Within r2SCAN+rVV10 with HSE06 band edges, the BaSrTi2O6(100) [perovskite (110)]/CdZnTe2(100) [zincblende (110)] heterointerface is found to have a valence band discontinuity ΔE_v (positive if higher in BaSrTi2O6) of -2.67 eV and a conduction band discontinuity ΔE_c (positive if higher in BaSrTi2O6) of -0.89 eV.
the AgCuS(010)/PbZrO3(100) heterointerface was studied in r2SCAN+rVV10 with HSE06 band edges, where its valence band discontinuity ΔE_v (positive if higher in AgCuS) equals 0.48 eV and its conduction band discontinuity ΔE_c (positive if higher in AgCuS) equals -1.92 eV.
the AlGaAs2(100) [zincblende (110)]/SiGe(110) heterointerface was studied in r2SCAN+rVV10 with HSE06 band edges (remark: not checked against measurements), where its valence band discontinuity ΔE_v (positive if higher in AlGaAs2) equals -0.66 eV and its conduction band discontinuity ΔE_c (positive if higher in AlGaAs2) equals 0.08 eV.
Within r2SCAN+rVV10 with HSE06 band edges, the SiO2(101) [P4_12_12]/AgAlS2(110) heterointerface is found to have a valence band discontinuity ΔE_v (positive if higher in SiO2) of -3.11 eV and a conduction band discontinuity ΔE_c (positive if higher in SiO2) of 1.25 eV.
Within r2SCAN+rVV10 with HSE06 band edges, the AlN(11-20)/Si(110) heterointerface (remark: this method missed its lab check) is found to have a valence band discontinuity ΔE_v (positive if higher in AlN) of -2.83 eV and a conduction band discontinuity ΔE_c (positive if higher in AlN) of 1.70 eV. As measured, the interface of Si with AlN has a valence band offset of 2.8 eV (in size, film, XPS) and a conduction band offset of 2.3 eV (AlN's edge is the higher, film, evaluated from XPS band alignment).
the SiS2(010)/As2Te3(001) heterointerface was studied in r2SCAN+rVV10 with HSE06 band edges, where its valence band discontinuity ΔE_v (positive if higher in SiS2) equals -2.04 eV and its conduction band discontinuity ΔE_c (positive if higher in SiS2) equals 1.17 eV.
Within r2SCAN+rVV10 with HSE06 band edges, the BeTe(110)/InGaAs2(112) [zincblende (110)] heterointerface (remark: not checked against measurements) is found to have a valence band discontinuity ΔE_v (positive if higher in BeTe) of -0.50 eV and a conduction band discontinuity ΔE_c (positive if higher in BeTe) of 1.32 eV.
Within r2SCAN+rVV10 with HSE06 band edges, the AlInP2(112) [zincblende (110)]/InI(010) heterointerface is found to have a valence band discontinuity ΔE_v (positive if higher in AlInP2) of -0.46 eV and a conduction band discontinuity ΔE_c (positive if higher in AlInP2) of 0.31 eV.
the monoclinic Al2O3(100)/tetragonal PbTiO3(100) heterointerface was studied in r2SCAN+rVV10 with HSE06 band edges, where its valence band discontinuity ΔE_v (positive if higher in Al2O3) equals -1.23 eV and its conduction band discontinuity ΔE_c (positive if higher in Al2O3) equals 2.55 eV.
Within r2SCAN+rVV10 with dielectric-dependent hybrid r2SCAN band edges, the BP(111)B/cubic GaN(111)A heterointerface, lattice match 3 (remark: not checked against measurements) is found to have a valence band discontinuity ΔE_v (positive if higher in BP) of 2.03 eV and a conduction band discontinuity ΔE_c (positive if higher in BP) of 0.54 eV.
P212121 BaSiO3(001) on P-6m2 InSe(0001) was studied in r2SCAN+rVV10 with HSE06 band edges, where its valence band discontinuity ΔE_v (positive if higher in BaSiO3) equals -0.98 eV and its conduction band discontinuity ΔE_c (positive if higher in BaSiO3) equals 4.38 eV.
the SrTe(100)/YOF(0001) heterointerface was studied in r2SCAN+rVV10 with HSE06 band edges, where its valence band discontinuity ΔE_v (positive if higher in SrTe) equals 3.29 eV and its conduction band discontinuity ΔE_c (positive if higher in SrTe) equals -1.17 eV.
the SrSi6N8(100)/BaZrO3(100) heterointerface was studied in r2SCAN+rVV10 with HSE06 band edges, where its valence band discontinuity ΔE_v (positive if higher in SrSi6N8) equals 0.60 eV and its conduction band discontinuity ΔE_c (positive if higher in SrSi6N8) equals 0.36 eV.
Within r2SCAN+rVV10 with HSE06 band edges, P63/mmc InSe(0001) on Fm-3m Ar(111) is found to have a valence band discontinuity ΔE_v (positive if higher in InSe) of 5.21 eV and a conduction band discontinuity ΔE_c (positive if higher in InSe) of -4.08 eV.
Within r2SCAN+rVV10 with HSE06 band edges, the MgTe2(100)/Ba2ZnSb2(010) heterointerface is found to have a valence band discontinuity ΔE_v (positive if higher in MgTe2) of -0.31 eV and a conduction band discontinuity ΔE_c (positive if higher in MgTe2) of 0.82 eV.
the Ba2ZnAs2(010)/HgCdTe2(100) [zincblende (110)] heterointerface was studied in r2SCAN+rVV10 with HSE06 band edges, where its valence band discontinuity ΔE_v (positive if higher in Ba2ZnAs2) equals 0.67 eV and its conduction band discontinuity ΔE_c (positive if higher in Ba2ZnAs2) equals 1.35 eV.